{"compound": "alpha-Al₂O₃", "space_group": "R3̄c", "system": "Ca substitutional on Al adjacent to a Ca substitutional on Al, charge -1, spin 1/2, about C1 symmetry, nucleus: Al with 6 O at 1.84 to 1.99 Å, 1.85 Å from the atom with the most spin", "method": "PBEsol on HSE06 geometries", "remark": "the isotropic part lacks core polarization", "isotropic ²⁷Al hyperfine coupling a [MHz]": -10.1, "axial ²⁷Al hyperfine coupling b (A∥ = a + 2b) [MHz]": 0.86}
{"compound": "wurtzite AlN", "space_group": "P6₃mc", "system": "S substitutional on N, charge 0, spin 1/2, about Cs symmetry, nucleus: Al with 4 N at 1.88 to 1.91 Å, 3.26 Å from the atom with the most spin", "method": "PBEsol on HSE06 geometries", "remark": "the isotropic part lacks core polarization", "isotropic ²⁷Al hyperfine coupling a [MHz]": 58.3, "axial ²⁷Al hyperfine coupling b (A∥ = a + 2b) [MHz]": 1.01}
{"compound": "wurtzite GaN", "system": "Al substitutional on Ga adjacent to a Mn substitutional on Ga, charge 0, spin 2, about Cs symmetry, nucleus: Al with 4 N at 1.87 to 1.90 Å, part of the defect, 3.2 Å from the atom with the most spin", "method": "DD-PBE0 on HSE06 geometries", "remark": "the isotropic part lacks core polarization", "isotropic ²⁷Al hyperfine coupling a [MHz]": 3.07, "axial ²⁷Al hyperfine coupling b (A∥ = a + 2b) [MHz]": 0.58}
{"compound": "polar orthorhombic HfO₂", "space_group": "Pca2₁", "system": "Al substitutional on Hf adjacent to a Ta substitutional on Hf, charge -1, spin 1/2, about C1 symmetry, nucleus: Al with 6 O at 1.89 to 2.10 Å, part of the defect, 3.73 Å from the atom with the most spin", "method": "PBEsol on HSE06 geometries", "remark": "the electron may be partly the host's own; the isotropic part lacks core polarization", "isotropic ²⁷Al hyperfine coupling a [MHz]": 1.19, "axial ²⁷Al hyperfine coupling b (A∥ = a + 2b) [MHz]": 0.35}
{"compound": "zircon-type HfSiO₄", "system": "Al substitutional on Si adjacent to an O monovacancy, charge 0, spin 1/2, about Cs symmetry, nucleus: Al with 3 O at 1.72 Å, part of the defect and with the most spin", "method": "PBEsol on HSE06 geometries", "remark": "the isotropic part lacks core polarization", "isotropic ²⁷Al hyperfine coupling a [MHz]": 316, "axial ²⁷Al hyperfine coupling b (A∥ = a + 2b) [MHz]": 25.2}
{"compound": "HfZrO4", "space_group": "Pc", "system": "Al on Zr's site next to Ga on Hf's site, polar orthorhombic phase, Hf and Zr in alternate (001) planes, charge -1, spin 1/2, about C1 symmetry, nucleus: Al with 6 O at 1.92 to 2.00 Å, part of the defect, 1.95 Å from the atom with the most spin", "method": "r²SCAN on HSE06 geometries", "remark": "this charge is never the stable one; the isotropic part lacks core polarization", "isotropic ²⁷Al hyperfine coupling a [MHz]": -24.4, "axial ²⁷Al hyperfine coupling b (A∥ = a + 2b) [MHz]": 0.85}
{"compound": "cubic Y2O3", "space_group": "Ia-3", "system": "Al on Y's site next to Zr on Y's site, charge 0, spin 1/2, on the Y site with 6 O at a mean 2.28 Å and the Y site with 6 O at a mean 2.28 Å, about C1 symmetry, nucleus: Al with 4 O at 1.82 to 1.86 Å, part of the defect, 3.26 Å from the atom with the most spin", "method": "r²SCAN on HSE06 geometries", "remark": "the isotropic part lacks core polarization", "isotropic ²⁷Al hyperfine coupling a [MHz]": 39.0, "axial ²⁷Al hyperfine coupling b (A∥ = a + 2b) [MHz]": 0.53}
{"compound": "hexagonal GeO₂", "system": "Al substitutional on Ge adjacent to a H interstitial, charge +1, spin 1/2, about C1 symmetry, nucleus: Al with 4 O at 1.69 to 1.82 Å, part of the defect, 1.82 Å from the atom with the most spin", "method": "PBEsol on HSE06 geometries", "remark": "HSE06, which gave the structure, may spread the hole too far; the isotropic part lacks core polarization", "isotropic ²⁷Al hyperfine coupling a [MHz]": -25.7, "axial ²⁷Al hyperfine coupling b (A∥ = a + 2b) [MHz]": 0.44}
{"compound": "antiferrodistortive SrTiO₃", "system": "Al substitutional on Ti adjacent to a H interstitial, charge +1, spin 1/2, about C1 symmetry, nucleus: Al with 6 O at 1.85 to 2.06 Å and 1 H at 2.06 Å, part of the defect, 1.89 Å from the atom with the most spin", "method": "DD-PBE0 on HSE06 geometries", "remark": "some of the distortion may be the host's own; the isotropic part lacks core polarization", "isotropic ²⁷Al hyperfine coupling a [MHz]": -23.9, "axial ²⁷Al hyperfine coupling b (A∥ = a + 2b) [MHz]": -0.58}